First-principles data

[r2SCAN+rVV10] Y₂Si₂O₇ glass, reaction Y-O + H2O → Y-OH + H-O of one molecule with one Y-O bond, at one 2.26 Å bond picked for a low product, with the attacked Y bonded to 8 O, and the leaving O to 1 Si and 2 Y at angles of 98° and 141° to the bond, in the product (remark: a learned potential made the glass; other bonds change too; the attacked bond doesn't fully break): net Bader charge of the yttrium atom under attack = 2.32 e, Bader charge of the leaving oxygen = -1.51 e, Bader charge on the O atom of the molecule = -1.37 e, net atomic charge of the transferred H from Bader analysis = 0.68 e